First-principles data

Crystal & Symmetry & System & Functional & Formation energy per atom [eV/atom] & experiment \\
\hline
Sc4Se3SCl4 & Cmm2 & - & r2SCAN+D4 & -2.23 & - \\
Sr47Mg23Al2P48 & Pm & - & LAK & -1.14 & - \\
Zr4SnC3 & P63/mmc & - & r2SCAN & -0.96 & - \\
beta-MgMoO4 & - & - & HSE06 & -2.32 & formation enthalpy = -329.9 kcal/mol (298 K) \\
(H3O)8HgSn3Cl24·32H2O & P-1, #2 & - & r2SCAN+rVV10 & -1.06 & - \\
Y5As6 & R-3m & no spin & r2SCAN & -1.47 & - \\
KZn7Pd7TaF48 & P1, #1 & - & r2SCAN0 & -2.14 & - \\
Ta-W compound TaW8 & I4/mmm, #139 & - & revTPSS & -0.05 & - \\